Calculated properties

PtNiF2 [R-3m], (11-20) surface, 4.2 Å film | HSE12 (remark: doubtful: a missing or small moment may come from starting with too little spin, or none) | net spin moment 0.50 Bohr magnetons per atom
In1 Sc1 Zr4 [Cmmm], (010) slab, film 7.1 angstroms in thickness | PBEsol | E_vac − EF 3.98 eV